Compound  Space group  Functional  Magnetic moment [Bohr magnetons per atom]
SrBe₄O₅  P321, trigonal  r2SCAN meta-GGA  0.00
Cs₄Ta₂S₁₁  Pca2₁, orthorhombic  r²SCAN+rVV10  0.00
KSr₂PbCuO₄  P-1, triclinic  r2SCAN meta-GGA  0.00
NaSr₂Si₂PN₆  P2₁/c, monoclinic  DFT (PBEsol)  0.00
Zr₅Ni₂Pt₃In₃Sb₂  C2, monoclinic  r2SCAN meta-GGA  0.00
CaSc2O4  Pnma  r²SCAN+rVV10  0.00
Ca₂Sn  P-62m, hexagonal  r²SCAN+rVV10  0.00
Mn₄Al₅Sn  P4/nmm, tetragonal  r2SCAN meta-GGA  0.00
B₃₇N₃₅  P3m1, trigonal  r2SCAN meta-GGA  0.00
PdW4S8  P63mc  r2SCAN meta-GGA  0.00
BeAl₂SiAs₄  I-4, tetragonal  HSE06 hybrid DFT  0.00
PbCdRu₂O₇  Imma, orthorhombic  r2SCAN meta-GGA  0.00
Ca₄Bi₂Al₈Te₁₃  I-4, tetragonal  r²SCAN+rVV10  0.00
HfGe₂O₆  Pbcn, orthorhombic  r2SCAN meta-GGA  0.00
ZnCoO3  C2/c  HSE06 hybrid DFT  0.00
LaAc₃O₃(O₂)₃  R3c, rhombohedral  HSE06 hybrid DFT  0.00
MgIn2GeSb4  I-42m  r²SCAN+rVV10  0.00
cubic Cs₃Sb  Fm-3m, cubic  HSE06+D3  0.00
NaInAl₂Se₄  I422, tetragonal  r²SCAN+rVV10  0.00
RbGa₆Ge  P-3m1, trigonal  r²SCAN+rVV10  0.00
Ta₆Nb₂C₅As₄  P2/m, monoclinic  r2SCAN meta-GGA  0.00
BaSrC₃  Cm, monoclinic  r²SCAN+rVV10  0.00
Sn₂SbTe  P4/nmm, tetragonal  r²SCAN+rVV10  0.00
hexagonal La₂O₂S  -  r2SCAN meta-GGA  0.00
Mg₄Al₁₁O₂₀  R-3m, rhombohedral  r2SCAN meta-GGA  0.00
Ti₂BeZn  Fm-3m, cubic  r2SCAN meta-GGA  0.00
Mg6Pd5HfBr36  P321  HSEsol  0.00
Na₄Al₃Ge₂₀  Pm-3n, cubic  r²SCAN+rVV10  0.00
Ba27O26Te  Fm-3m  PBE0  0.00
LaAc₃Fe₂Ga₂O₁₂  R32, rhombohedral  r2SCAN meta-GGA  0.00
ordered Mg₀.₇₅Zn₀.₂₅O  I-43m, cubic  HSE06 hybrid DFT  0.00
PdAuRe₂N₄  P-6m2, hexagonal  r2SCAN meta-GGA  0.00